| crystal | space group | case | functional | remark | result |
|---|---|---|---|---|---|
| Sc3MoN4 | Pm-3m | - | HSE | - | calculated least direct gap 0.82 eV; calculated band gap with spin-orbit coupling 0.78 eV; density 5.46 g/cm³; energy above competing phases 34 meV/atom |
| Ga2Te5 | I4/m | (110) surface | r2SCAN+rVV10 | - | ionization energy 5.17 eV |
| V6MnGa(01-15) | R-3m | - | r²SCAN | - | work function 4.14 eV |
| potassium metatitanate | Pnma | - | r2SCAN+rVV10 | - | volume 17.9 Å³/atom |
| W5Mo3 | P4/mmm | - | r²SCAN | - | density 15.85 g/cm³; energy above competing phases 4 meV/atom; cohesive energy 7.09 eV/atom; states at Fermi level 0.45 per eV per atom |
| ZnMoN2 | P63mc | compare: mixture | LDA | - | volume in LDA 10.12 Å³ per atom; formation energy in LDA -0.630 eV per atom |
| BaBiO(BO3) | Pna21 | - | r²SCAN | - | shear modulus 30 GPa; Young's modulus 76 GPa |
| Mg3ZnS4 | Pm-3m | - | r²SCAN | - | shear modulus 56 GPa; Young's modulus 138 GPa |
| Ti2Ta2C3(001) | C2/m | - | r²SCAN | - | adsorption energy of whole H2O in r2SCAN -1.07 eV |
| Zn16CrW7O32 | C2 | - | r2SCAN+U | - | formation energy -1.68 eV/atom |
| Cu15Al4Sn | P4/mmm | - | r²SCAN | - | net magnetic moment 0.00 μB/atom |
| Ga2AlAsSe3 | Cm | - | r²SCAN | - | formation energy -0.71 eV/atom |
| Cd2OSe | I-42d | interstitial H | the study of a defect in HSE06 (with r2SCAN's lattice and size correction) | - | formation energy of interstitial H⁺ at the valence-band top, from H2 gas, by HSE06 -0.84 eV |
| lanthanum tantalum oxynitride | Fmmm | neutral N vacancy defect | r²SCAN | - | change of the net moment by a vacancy 0.98 μB |
| Tb2CBr2 | R-3m | - | r2SCAN+D4 | - | bulk modulus 36 GPa |
| MgAl2GeN4 | I-42m | - | HSE | - | calculated least direct gap 4.73 eV |
| Pr2ZnAl | P4/mmm | - | r²SCAN | - | volume 26.1 Å³/atom |
| CuGaGeS4 | I-4 | - | r²SCAN | - | shear modulus 34 GPa; Young's modulus 83 GPa |
| Ti3Nb2C4(010) | C2/m | - | r²SCAN | - | work function 3.79 eV |
| ZrIn(101) | P4/mmm | - | r2SCAN+rVV10 | - | surface energy 1.56 J/m2 |
| TiV2C(041) | Cmcm | - | r²SCAN | - | work function 3.79 eV |
| SrCuN | Pnma | - | HSE | - | calculated band gap 1.15 eV |
| Co2Al3 | P-3m1 | - | r²SCAN | the magnetic order is undecided | largest atomic moment 0.54 μB; magnetisation 0.18 T; size of the spin polarisation at Fermi level 35 %; lead of parallel spins over the best other order 3 meV per magnetic atom |
| CrTi2O6(10-10) | P-31m | - | GGA-PBEsol | - | work function 5.81 eV |
| 1:2 ordered perovskite barium magnesium tantalate | - | - | r²SCAN | - | shear modulus 90 GPa; Young's modulus 225 GPa |
| Al2SbP | I-42d | - | r²SCAN | - | shear modulus 41 GPa; Young's modulus 103 GPa |
| Ti3CuGa2 | Cmmm | - | r²SCAN | - | shear modulus 66 GPa; Young's modulus 169 GPa |
| Ca4Bi2O9 | P-3c1 | - | HSE | - | net magnetic moment 0.00 μB/atom |
| SrMg5(10-11) | P63/mmc | - | r²SCAN | - | surface energy 0.65 J/m2 |
| Cu2HgSnTe4 | I-42m | - | r2SCAN+rVV10 | - | volume 29.7 Å³/atom |
| YPt2Si | Pnma | - | r²SCAN | - | density 12.07 g/cm³; energy above competing phases -3 meV/atom; cohesive energy 6.28 eV/atom; states at Fermi level 0.37 per eV per atom |
| Zr3SiO | Cmcm | - | r2SCAN+rVV10 | - | formation energy -1.68 eV/atom |